r2SCAN+U gives cobaltous oxide (CoO) (P6_3/mmc, hexagonal) a shear modulus μ of 58 GPa and a modulus of elasticity of 157 GPa. Experimentally, CoO (Fm-3m) has a shear modulus of 70 GPa. Experimentally, CoO (cubic, Fm-3m) has a Young's modulus of 186 GPa (polycrystal, 293 K, isotropic average from single-crystal data).
DFT (r2SCAN) gives Ca2Bi2(AsO4)(PO4)2Cl (P1) a shear modulus μ of 32 GPa and a modulus of elasticity of 81 GPa.
r2SCAN+U predicts that BeMn8SiB10O24Te2 (P-4) has a shear modulus μ of 69 GPa and a modulus of elasticity of 181 GPa.
r2SCAN+U gives NaFe2CrOF8 (Pnma, orthorhombic) a shear modulus μ of 42 GPa and a modulus of elasticity of 98 GPa.